Computed values

When the reaction Si-N + CH3OH → Si-OCH3 + H-N of one molecule with one Si-N bond in SiBCN (amorphous, 8 at% H, model formula Si₂₈B₂₄N₅₄C₈H₁₀) (at one 1.84 Å bond picked for a low transition state and for a low product, with the attacked Si bonded to 4 N, and the leaving N to 3 Si at angles of 108° and 129° to the bond) is calculated with r2SCAN+rVV10 (remark: barely checked against measurements; the glass is a bond-switching model; this glass's gap and easiest reactions may be those of defects; probably about 0.2 eV too low, to judge by coupled cluster on molecules), the energy of the activated complex relative to the free gas and the bare glass is -0.65 eV and the E_act with respect to the molecule's most favorable state next to the bond is 0.43 eV.
When an In atom (bonded to 6 O; 3.25 Å from the defect) at an O vacancy holding one H (charge -1; as H on metal; the missing O was bonded to 2 In and 1 Ga; nearest metals Ga at 1.8 Å, In at 2.0 Å, In at 2.4 Å, In at 3.4 Å and In at 3.5 Å) in amorphous In-Ga-O with In:Ga = 2:1 is calculated with LAK on r2SCAN geometries (remark: such values missed their lab check, which had only other elements; a learned potential made the glass; it may ionize in a larger cell; metals trap two of the electrons, and in HSE06 such forms are almost never as stable as charge +1; includes a lasting rearrangement of the glass), the ¹¹⁵In NQCC (C_Q) is 51 MHz.
We ran r2SCAN+rVV10 on r2SCAN geometries on the recoil ejection of O from the surface of fluorinated bixbyite In₂O₃(111) with 3.4 bridging F per nm² (kick 25° from the outward normal at a random open azimuth to the O atom, which has 3 O-In bonds to the surface and lies 0.63 Å below the highest atom, 1.78 nm² cell at 0 K) (remark: not checked against measurements) and found that its single-point removal energy of neutral O with no geometry optimization is 6.33 eV.
When an O atom (bonded to 2 In and 2 Ga; to 1 In and 2 Ga without the defect; 3.66 Å from the defect) at interstitial H (charge -1; as a hydroxyl; nearest metals Ga at 2.5 Å, Ga at 2.6 Å, Ga at 2.8 Å, Ga at 3.0 Å and Ga at 3.2 Å) in amorphous In-Ga oxide (In:Ga = 1:5) is calculated with HSE06 on r2SCAN geometries (remark: such values missed their lab check; a learned potential made the glass; metals trap two of the electrons, and in HSE06 such forms are almost never as stable as charge +1; includes a lasting rearrangement of the glass), the ¹⁷O quadrupolar coupling constant C_Q is 2.77 MHz.
When Y-site Cu in cubic Y₂O₃ (charge -1, spin 1/2, on the Y site with 6 O at a mean 2.28 Å, about C1 symmetry, nucleus: Y with 6 O at 2.24 to 2.37 Å, 4.06 Å from the atom with the most spin) is calculated with DFT-HSE06 (remark: hardly checked against measurements for such a metal; the isotropic part lacks core polarization), the ⁸⁹Y HFC principal value (smallest in magnitude) is -1.19 MHz, the ⁸⁹Y principal hyperfine coupling constant (intermediate in magnitude) is -1.20 MHz and the ⁸⁹Y HFC principal value (largest in magnitude) is -2.00 MHz.
When a Ga atom (bonded to 4 O; 3.37 Å from the defect) at an O vacancy (charge +2; the missing O was bonded to 2 Ga and 1 Zn; nearest metals Ga at 2.0 Å, Ga at 2.1 Å, Zn at 2.5 Å, Ga at 3.3 Å and Ga at 3.4 Å) in amorphous Ga-Zn oxide (Ga:Zn = 1:1) is calculated with HSE06 on r2SCAN geometries (remark: such values missed their lab check; a learned potential made the glass; the sign means little, as η is near 1), the nuclear quadrupole coupling constant C_Q of ⁷¹Ga is 12.5 MHz.
When titanium-doped 4H-SiC (P6_3mc) containing 3.0×10²¹ cm⁻³ of substitutional Ti_Si (6.25% of that sublattice) (periodic array of neutral dopants, site beside 4 C (quasi-cubic), at the undoped r2SCAN lattice, site symmetry 3m, no spin-orbit coupling) is calculated with TASK on r2SCAN geometries (remark: not checked against measurements), the calculated band gap of the pristine host is 2.955 eV.
When the gas-phase ligand-exchange reaction Ti(CH₃)Cl₃ + Al(C₂H₅)₃ → Ti(C₂H₅)Cl₃ + Al(C₂H₅)₂(CH₃) is calculated with PBE0-D3(BJ)//ωB97X-D3(BJ) (remark: not checked against measurements), the H(TS) − ΣH(isolated starting reactants) at 298 K for step 2 of 2 on the singlet path is -2.3 kJ/mol.
When Cd-site Pd in zinc-blende CdTe (net spin 2 μB at charge 0 and 1 μB at charge -1) is calculated with DFT-r2SCAN (remark: such barriers missed their lab check, and real ones can be far lower), the Marcus activation energy for electron capture by the defect in charge state 0 is 0.19 eV and the Marcus hole-capture barrier, q = -1 is 0.38 eV.
When the reaction Hf-O + CH3OH → Hf-OCH3 + H-O of one molecule with one Hf-O bond in a-HfSiO₄ (at one 2.02 Å bond picked as typical, with the attacked Hf bonded to 6 O, and the leaving O to 3 Hf at angles of 113° and 147° to the bond) is calculated with r2SCAN+rVV10 (remark: this method missed its lab check on reaction energies; a learned potential made the glass; other bonds change too; the search is unsure in glasses with a metal; the attacked bond doesn't fully break), the reaction free energy (25 °C, 1 bar of each gas) is 1.15 eV, the reaction free energy (400 °C, 1 bar of each gas) is 1.93 eV and the reaction free energy (900 °C, 1 bar of each gas) is 2.94 eV.
When a short-circuited TaN(110)/Hf₀.₅Zr₀.₅O₂(001)/TaN(110) capacitor with a ferroelectric Pca2_1 film (8 cation planes thick, ordered alloy, rock-salt TaN strained to fit the film, abrupt single-domain model, polarization counted from cubic fluorite) is calculated with TASK on r2SCAN+rVV10 geometries (remark: not checked against measurements), the normal component of the electric field within the film (negative if directed against the polarisation) is -4.8 MV/cm.
When the ligand transfer F* + AlCl(CH3)2 → CH3* + AlFCl(CH3), which hands CH3 to a top Hf atom (originally bonded to 6 F; already with 2 CH3 in place of as many F) on HfF₄ surface with (100) orientation (1.52 nm² cell) is calculated with ωB97M-V//r2SCAN+rVV10 (remark: r2SCAN+rVV10 missed its lab check on barriers; a lower path may exist; other bonds change too; the barrier may be largely the molecule's release from another site), the Ea,rev (from the adsorbed products) is 1.23 eV.